[HSEsol] Hf3Se4Te2 [#156]: density of states within about 0.4 eV of the Fermi level = 0.104 states/eV per atom
[HSE] InGeTe3 [#11]: calculated band gap = 0.00 eV
[GGA-PBEsol] YbCeSe3 (100) surface [#63], t_film = 6.0 Å: surface energy = 0.90 J/m²
[MACE-MPA-0 (machine-learned potential)] MnIr2Co (100) surface [#119], t_film = 7.3 Å: surface energy = 2.49 J/m²
[HSE] Mo2SeTe3 [#12] (remark: doubtful: it includes the strain energy of another functional's geometry): formation energy = -0.42 eV per atom
[HSE12] Sr4SnP (101) surface [#123], t_film = 13.1 Å: density of states within about 0.2 eV of the Fermi level = 0.473 states/eV per atom
[HSE] PbSe2 [Pa-3], (110) surface, 7.6 Å film: calculated band gap = 0.00 eV
[optB88-vdW] Li3Ba2NbN4 (001) surface [#15], t_film = 4.8 Å: calculated smallest direct gap = 1.345 eV
[PET-OMAD-S (machine-learned potential)] BaHfS3 [Cmcm]: shear modulus (Hill average) = 22.60 GPa, Young's modulus (Hill average) = 60.03 GPa, Poisson's ratio (Hill average) = 0.328, longitudinal speed of sound in a polycrystal = 4.056 km/s, transverse speed of sound in a polycrystal = 2.052 km/s, elastic Debye temperature = 232.7 K
[r²SCAN] Na2AcYSe4 [#10], Cd_Na (site 1 of 2), substituted fraction x = 1/8: substitution energy = 2.67 eV
[TM] gamma-TiAl [P4/mmm], Mn substituting for Al, 1 in 16: density of states within about 0.4 eV of the Fermi level = 0.846 states/eV per atom
[r²SCAN] CrHfAs2 [#164]: density of states within about 0.4 eV of the Fermi level = 0.416 states/eV per atom, largest spin moment on one atom = 3.167 μB